Computed values

According to MACE-MPA-0 (machine-learned potential), Al3NiPtRh [P3m1, trigonal] (ε_biax = -4.5% in the (0001) plane, all other strains zero) has an energy relative to the unstrained cell of 86.88 meV/atom and a mean in-plane stress, positive in tension of -26.03 GPa.
At the HSE06+D3(BJ) level, C2MgN2S2 [P21/c] (on the lattice of C2HgN2S2) shows a theoretical band gap of 4.04 eV.
At the r²SCAN level, SnPbSc2O6 [R3, rhombohedral] (biaxial ε_∥ = +1%, (0001) plane) shows a theoretical smallest direct gap of 2.748 eV.
According to LDA, Al3Sc [R-3m, rhombohedral] has a density of states within about 0.4 eV of the Fermi level of 0.325 states/eV per atom.
At the PBEsol+DMFT level, Heusler MnCo2Sb (under 1.5 GPa pressure) shows a largest lasting moment of a d shell in the paramagnet of 3.586 μB and a largest instantaneous moment of a d shell of 3.724 μB.
At the r²SCAN level, ScAgSe2 [R3m] (+3% uniaxial strain along [0001]) shows a mean transverse strain of -1.006 %.
According to PBEsol, FeSr2O2F2 [I4/mmm, tetragonal] has a density of states within about 0.2 eV of the Fermi level of 0.328 states/eV per atom, a spin polarisation near the Fermi level of -72.94 % and a largest spin moment on one atom of 2.723 μB.
At the r2SCAN+D3(BJ) level, VAlO4 [C2/m, monoclinic] shows a formation energy of -2.86 eV per atom.
According to PBEsol, ordered CuSn0.5Si0.5S2 [I-42m, tetragonal] (same cell size and shape as Cu2CoSiS4) has a density of states within about 0.2 eV of the Fermi level of 0.184 states/eV per atom.
At the PET-OMAD-S (machine-learned potential) level, ordered CuHgGaTe0.5S2.5 [P1, triclinic] (same cell size and shape as Cu2Hg2In2TeS5) shows a lowest optical phonon at the zone centre (negative if imaginary) of 30.85 cm⁻¹.
According to r²SCAN, InBaO6I [P312, trigonal] has a static dielectric constant of 9.5.
At the r²SCAN level, YNaAs2O7 [C2, monoclinic] (remark: without LO-TO splitting) shows a highest zone-center phonon frequency of 913 cm⁻¹.
According to LDA, In3CuNi2 [P-3m1, trigonal] has a density of states within about 0.2 eV of the Fermi level of 0.304 states/eV per atom.
According to r²SCAN, In2PdNi [P4/mmm, tetragonal] has a theoretical band gap of 0.00 eV.
At the PBEsol level, ordered Cd0.125Zn0.875S0.875Se0.125 [P3m1, trigonal] shows a bulk modulus of 74 GPa.
At the r²SCAN level, B2 GaCo [Pm-3m, cubic] (+2% axial strain along [001] at fixed cross-section) shows an energy relative to the unstrained cell of 3.543 meV/atom and a uniaxial stress, positive in tension of 4.557 GPa.